Calculated properties

r²SCAN run on monoclinic ordered Cs₁.₈₇₅Na₀.₁₂₅PdI₂Cl₄(100) surface (C2) finished: E_surf = 0.21 J/m^2